Calculated properties

With r²SCAN+rVV10, we obtain for vacancy-compensated Ti-doped ZnO in the layered hexagonal phase, kept flat, with 4.17% Ti and 4.17% vacancies per cation site (stress-free, one quasi-random Zn44Ti2O48 cell) an effective coordination number of Zn of 4.4, a mean bond length of Zn of 2.017 Å, an effective coordination number of Ti of 4.2, a mean bond length of Ti of 1.875 Å, an effective coordination number of O of 4.2 and a mean bond length of O of 2.008 Å.
Calculations on NO on the θ-CuAl2(101) surface terminated by Al and Cu with rev-vdW-DF2 yield a zero-point energy change on adsorption of 0.04 eV, a net Bader charge on the adsorbate of -2.48 e, a work function change on adsorption (one adsorbate per 1.41 nm²) of 0.02 eV and a highest harmonic wavenumber of the adsorbate of 625 cm-1.
With RPBE//rev-vdW-DF2, we obtain for the surface step Al(CH3)3(ads) → Al(CH3)2(ads) + CH3(ads) on Al/Co-terminated CoAl(110) with a preadsorbed Cl coverage of 6.6 nm⁻² (0.91 nm² cell) (remark: the saddle has no imaginary mode on a rigid slab; the layer rearranges into a higher form than its reference, and a lower one may exist; it binds differently on the clean surface; DFT didn't follow the whole path; the clean surface's value is doubtful) an energy of the transition state less that on the clean surface, both relative to the gas of 1.41 eV.
Calculations on Ga on Zr's site in monoclinic ZrO2 [P21/c] (charge +2, spin 3/2, about C1 symmetry, nucleus: O with 3 Zr at 2.09 to 2.17 Å and 1 O at 2.30 Å, 5.15 Å from the atom with the most spin) with r²SCAN on HSE06 geometries (remark: a lower, rearranged state exists; in a test radical the isotropic part was over 25% off the all-electron value) yield an isotropic ¹⁷O hyperfine coupling a of -20.3 MHz and an axial ¹⁷O hyperfine coupling b (A∥ = a + 2b) of -16.6 MHz.
Calculations on Au on Ge's site in rutile GeO2 [P42/mnm] (charge 0, spin 1/2, about C2h symmetry, nucleus: Ge with 6 O at 1.82 to 1.93 Å, 2.94 Å from the atom with the most spin, mean of 2 alike) with DD-PBE0 on HSE06 geometries yield a quadrupole coupling eQVzz/h of ⁷³Ge of -26.1 MHz and a net spin on the atom (in its Voronoi cell) of -0.001 electrons.
Calculations on the reaction SiH(NMe2)3 → SiH(NMe2)2* + NMe2* (dissociative adsorption) on Si(100)-p(2×2), bare, with buckled dimers (1.18 nm² cell) with HSE06-D3(BJ)//r²SCAN+rVV10 (remark: not checked against measurements; other bonds change too) yield a reaction energy (from the separated reactants to the product) of -2.98 eV.
With HSE06 hybrid DFT, we obtain for a silicon dopant on an aluminum site in Al2MgO4 spinel (with the pure elements as reservoirs) (remark: a lower state may be missing; not checked against measurements) a formation energy with Fermi level in mid gap of 1.16 eV, a most stable charge with Fermi level in mid gap of 1 e and a formation energy with Fermi level at valence band top (charge +1) of -2.43 eV.
With r2SCAN meta-GGA, we obtain for a silver dopant on a titanium site in tetragonal TiSrO3 [I4/mcm] (charge +1, atom: O with 1 Ag at 1.98 Å, 1 Ti at 2.01 Å and 4 Sr at 2.61 to 2.94 Å, 2.0 Å from the defect) (remark: metastable, as the same atoms form a lower defect) a Bader charge of O (ground state) of -1.12 e and a change in the Bader charge of O (from the perfect crystal) of 0.19 e.
With r2SCAN meta-GGA, we obtain for an N dangling bond (backed by three Si) near the interface of Si3N4 on Si(111) (5.2 Å into the amorphous Si3N4 from interface 1, total charge 0, reaction: N-H → bare N + H on a nearby anion) (remark: one path at one site in one model; not checked against measurements) a forward barrier of 0.76 eV, a reverse barrier of 0.49 eV and a reaction energy (final less initial state) of 0.27 eV.
Calculations on a regular Si-O bond in the near-interface region of SiO2 on the (001) surface of Si0.5Ge0.5 strained to Si (0.6 Å into the Si0.5Ge0.5 from interface 1, total charge 0, reaction: Si-O + NH3 → Si-NH2 + H-O) with r²SCAN + transition-state theory with a kT/h prefactor (remark: one path at one site in one model; the bonds that change differ from those named; more than one step, with one saddle converged; not checked against measurements) yield a log10 of the zero-point-corrected forward rate per second (at 125 °C) of -7.3 and a log10 of the zero-point-corrected forward rate per second (at 400 °C) of 1.2.
With harmonic transition-state theory on RPBE//rev-vdW-DF2, we obtain for the reaction Mo(PhMe)2* → Mo(cyclo[C(CH2)CHCHCHCHCH])(PhMe)* + H* on Mo(110) precovered with 9.1 NH per nm² (1.75 nm² cell) (remark: the layer has a lower arrangement that the search missed; the barrier may be too high, as the path starts above the reactants' lowest state; the layer rearranges into a higher form than its reference, and a lower one may exist; may be too fast, as any rise to the separated fragments isn't counted; the reactant is unbound in this method, so this means little) a log10 of the forward rate constant in s⁻¹ (200 °C) of 4.5, a log10 of the forward rate constant in s⁻¹ (300 °C) of 6.0 and a log10 of the forward rate constant in s⁻¹ (400 °C) of 7.1.
Calculations on a surface Zn atom (bonded to 4 O; 2.6 Å below the adsorbate-free surface's top heavy atom) beside intact adsorbed HF on OH-terminated amorphous InGaZnO4 (6.9 OH nm⁻²) (coverage 0.86 per nm²) with r²SCAN ΔSCF on r²SCAN+rVV10 geometries (remark: its lab check passed, but had no case like this; one small patch, and a learned potential made the glass; the surface is metastable, as it has a lower form; its calibration, in a metal, may not carry over; at best metastable, as a reacted form is lower; a bond of the surface opens) yield a core-level Zn 2p3/2 binding energy (from the vacuum level of the adsorbate-free surface, calibrated to one measured line) of 1026.03 eV.
Calculations on AlN (wurtzite), Mg content 8.33% and Zr content 8.33% of cation sites ((0001) film at +3% biaxial strain, one quasi-random Al40Mg4Zr4N48 cell, uniform polarization reversal through the layered hexagonal structure) with DFT-LDA (remark: the same calculation in r2SCAN+rVV10 missed its lab check; real films switch at far lower fields) yield an intrinsic coercive field from the path's steepest slope (forward) of 12.9 MV/cm and an intrinsic coercive field from the path's steepest slope (backward) of 13.0 MV/cm.
Calculations on the bimolecular gas-phase exchange TaF5 + Ga(CH3)3 → Ta(CH3)F4 + Ga(CH3)2F with collision-limit rate theory on PBE0-D3(BJ)//ωB97X-D3(BJ) (remark: not checked against measurements; no saddle was found, and the real rate may be far lower) yield a log10 of an upper bound on the rate constant in cm³ molecule⁻¹ s⁻¹ (100 °C, high-pressure limit) of -13.2, a log10 of an upper bound on the rate constant in cm³ molecule⁻¹ s⁻¹ (200 °C, high-pressure limit) of -12.1, a log10 of an upper bound on the rate constant in cm³ molecule⁻¹ s⁻¹ (300 °C, high-pressure limit) of -11.5 and a log10 of an upper bound on the rate constant in cm³ molecule⁻¹ s⁻¹ (400 °C, high-pressure limit) of -11.0.
With ωB97M-V//ωB97X-D3(BJ), we obtain for gaseous NbF4(NHMe2) (name: (dimethylamine)tetrafluoroniobium) (remark: not checked against measurements) an adiabatic ionization energy of 7.02 eV.
Calculations on the reaction O-H* + O-AlMe(OiPr)* → (O)2Al(OiPr)* + CH4 (later ligand exchange; following O-H* + AlMe2(OiPr) → O-AlMe(OiPr)* + CH4; the grafted Al is bonded to one O and one OH of the surface) on hydroxylated m-HfO2(-111), OH_t = 2.3 nm⁻² and OH_br = 2.3 nm⁻² (t = terminal, br = bridging) (1.31 nm² cell) with r²SCAN+rVV10 (remark: this method missed its lab check on barriers) yield an activation barrier of 1.70 eV and a reverse barrier (from the adsorbed products) of 1.03 eV.